Simulation summary

Task: estimate the r2SCAN on HSE06 geometries result for S replacing C complexed with Ti replacing Si (SC–TiSi) in 4H-SiC (4H polytype, charge 0, spin 1, on the quasi-cubic site of C and the quasi-cubic site of Si, about C3v symmetry, nucleus: Si with 3 C at 1.84 to 1.86 Å and 1 S at 2.16 Å, 3.73 Å from the atom with the most spin, mean of 3 alike) (remark: the isotropic part lacks core polarization).
Answer: Fermi-contact hyperfine coupling a for silicon-29 -27.7 MHz and anisotropic HF interaction constant b for ²⁹Si (defined by A∥ = a + 2b) -1.91 MHz

Task: estimate the HSE06 result for a substitutional Au atom complexed with a substitutional Bi atom (AuSi–BiSi) in diamond cubic Si (charge +1, spin 3/2, about C3v symmetry, nucleus: Si with 4 Si at 2.34 to 2.36 Å, 3.91 Å from the atom with the most spin, mean of 6 alike) (remark: the ground state is unsure; the isotropic part lacks core polarization).
Answer: Fermi-contact hyperfine coupling a for silicon-29 -2.14 MHz and anisotropic HF interaction constant b for ²⁹Si (defined by A∥ = a + 2b) -1.32 MHz